At the r²SCAN level, Sc2NiAl4Si2 [No. 139] shows a permittivity at 633 nm (ε1) of 5.6 and a permittivity at 633 nm (ε2) of 18.
At the r²SCAN level, BaGaSn3 [No. 107] shows a permittivity at 633 nm (ε1) of 2.0 and a permittivity at 633 nm (ε2) of 25.
At the r²SCAN level, Ti5Au2Si2 [No. 64] shows a permittivity at 633 nm (ε1) of -2.9 and a permittivity at 633 nm (ε2) of 17.
At the r²SCAN level, CeAcVN4 [No. 63] shows a permittivity at 633 nm (ε1) of 9.7 and a permittivity at 633 nm (ε2) of 12.
At the r²SCAN level, CrAg7 [No. 225] shows a permittivity at 633 nm (ε1) of -15 and a permittivity at 633 nm (ε2) of 8.7.
According to r²SCAN, Sr3Ag2Al4 [No. 12] has a permittivity at 633 nm (ε1) of -5.9 and a permittivity at 633 nm (ε2) of 12.
At the r²SCAN level, orthorhombic Zr7Ni10 [No. 64] shows a permittivity at 633 nm (ε1) of -1.0 and a permittivity at 633 nm (ε2) of 20.
According to r²SCAN, Ag5Au5Ga2 [No. 12] has a permittivity at 633 nm (ε1) of -18 and a permittivity at 633 nm (ε2) of 10.